First-principles data

According to LAK on r2SCAN geometries, an O atom (bonded to 1 In and 3 Zn; 3.36 Å from the defect) at interstitial H (charge +1; as a hydroxyl; nearest metals Zn at 2.3 Å, Zn at 2.4 Å, Zn at 2.8 Å, In at 2.9 Å and Zn at 2.9 Å) in amorphous indium gallium zinc oxide with an atomic ratio of In:Ga:Zn = 4:2:3 (remark: such values missed their lab check; a learned potential made the glass) has a NQCC C_Q for ¹⁷O of -3.04 MHz.

According to r²SCAN, substitutional vanadium on the Si site in MoSi2 in I4/mmm, No. 139 has a relaxation volume in a 225-site supercell of 3.2 Å^3, a shortest defect–Si distance of 2.59 Å and a net atomic charge of the V defect atom from Bader analysis of 0.94 e.

According to PBE0-D3(BJ)/SMD//B3LYP-D4, the aqueous cleavage of the Si-C bond of Si(OH)3-C2H5 (a cluster model of a low-k film, as made or after a plasma) by HF (3 further explicit waters, etchant at 1 mol/L, an alternative to the lowest path found, dissociative path) (remark: this method missed its lab check; a structure keeps a stray imaginary mode) has an activation free energy at 25 °C (largest rise from the reactants or any earlier minimum) of 164.2 kJ/mol.

According to LDA, polar orthorhombic (Pca21) Hf0.5Zr0.5O2 with Ga on 6.25% of the cation sites and compensating vacancies on 1.56% of the O sites ((111) film at +1% biaxial strain, one quasi-random Hf15Zr15Ga2O63 cell, uniform polarization reversal through the tetragonal structure) (remark: the same calculation in r2SCAN+rVV10 missed its lab check; the tetragonal structure is distorted; real films switch at far lower fields) has an intrinsic Ec from the steepest slope of the path (forward) of 8.0 MV/cm and a backward-switching intrinsic Ec, from the steepest gradient of the energy–polarization path of 5.6 MV/cm.

At the ωB97M-V//ωB97X-D3(BJ) level, the gas-phase dissociative electron attachment e⁻ + SiF2(SMe) → SiF2 + SMe⁻ (remark: not checked against measurements) shows a thermodynamic energy threshold E_thr at 0 K of -0.34 eV.

According to PBE0-D3(BJ)/SMD//B3LYP-D4, the aqueous cleavage of the Si-O bond of SiF3-OSi(NH2)3 (a cluster model of silicon oxynitride) by F⁻ (3 further explicit waters, etchant at 1 mol/L, associative path) (remark: this method missed its lab check; the change with temperature is unreliable) has a decadic logarithm of the Eyring–Polanyi rate per bond in s⁻¹ at 80 °C with etchant at 1 mol dm⁻³ of 6.0.

According to ωB97M(2) with measured sublimation enthalpies, the reaction Ir(cod)Cp(g) + 35/4 CH3OH(g) → Ir(s) + 35/4 CO(g) + 13 CH4(g) (cod: 1,5-cyclooctadiene) (remark: the same calculation in ωB97M-V missed its lab check) has an enthalpy change of the reaction at 298 K of -3.47 eV.

At the RPBE//rev-vdW-DF2 level, Ru(CO) on Ru(0001) (remark: the same calculation in rev-vdW-DF2 missed its lab check) shows a ΔEf [Ru(s), CH4(g), H2O(g), H2(g) reference] of 2.52 eV.